Calculated properties

Q: What does PBEsol give for the CsCl-type RhAl(210) surface?
A: The work function is 4.49 eV.

Q: What does r2SCAN give for Ni14O15 (C2/m)?
A: The density is 6.65 g/cm³, the energy above competing phases is 38 meV/atom, the cohesive energy is 4.84 eV/atom and the states at Fermi level is 0.45 per eV per atom.

Task: estimate the a learned potential, harmonic, on a structure that the potential relaxed and DFT didn't result for Na9Li3Fe6P8O32 (R3).
Answer: lowest optical phonon at Γ (negative if imaginary) by a learned potential 60 cm⁻¹, highest phonon at Γ without the LO shift by a learned potential 1146 cm⁻¹, lowest phonon among the waves that double the cell (negative if imaginary) by a learned potential 50 cm⁻¹, most imaginary phonon (negative, or 0 if there is none) by a learned potential 0 cm⁻¹, top of the phonon spectrum by a learned potential 1147 cm⁻¹ and mean phonon frequency by a learned potential 433 cm⁻¹

Task: estimate the r2SCAN result for Be2SiO4 (I-42d) (temperature: 300).
Answer: lattice thermal conductivity along c at 300 K by the Boltzmann equation in r2SCAN 84.30 W/(m K)

Task: estimate the r2SCAN+rVV10 result for the BiInTe2(0001) surface (R-3m).
Answer: surface energy 0.35 J/m2

Q: What does r2SCAN give for NaLiZnTe2 (P3m1) (remark: without LO-TO splitting)?
A: The highest zone-center phonon frequency is 345 cm-1.

Task: estimate the r2SCAN result for Li4La3Pt4 (Immm).
Answer: density 9.08 g/cm³, energy above competing phases 23 meV/atom, cohesive energy 4.56 eV/atom and states at Fermi level 0.52 per eV per atom

Task: estimate the r2SCAN+U result for MnTiSiO5 (P-1).
Answer: calculated least direct gap 2.56 eV